Crystal & Space group & System & Functional & Remark & m$_e$* [mₑ] \\
\hline
ordered Mg$_{0.5}$Zn$_{0.5}$Se & #186 & - & LDA & - & 0.11 \\
Sn$_3$GeS$_4$Se$_4$ & #156 & two-dimensional structure, 2 layers & PBE+D3(BJ) & - & 0.36 \\
ordered GeSe$_{0.5}$Te$_{0.5}$ & #11 & - & PBEsol & - & 0.23 \\
AlGa$_2$As$_3$ & #9 & - & PBEsol+D3 & - & 0.09 \\
ScTaO4 & I-4m2 & - & PBEsol & doubtful & 0.47 \\
BaTeO$_4$ & #88 & - & revPBE & - & 0.53 \\
Ge2SSe & P21/m & - & optB86b-vdW & - & 0.23 \\
brucite MgH$_2$O$_2$ & - & two-dimensional structure, 3 layers & optB86b-vdW & - & 0.88 \\
MgCd2Te3 & Cm & - & r2SCAN & - & 0.13 \\
ordered W$_{0.5}$Mo$_{0.5}$O$_3$ & #31 & two-dimensional structure, 1 layer & r2SCAN+rVV10 & - & 0.52 \\
MgCdZn4O6 & R3 & - & PBE+D3(BJ) & - & 0.16 \\
Al$_2$GaIn$_3$N$_6$ & #8 & - & r2SCAN & - & 0.17 \\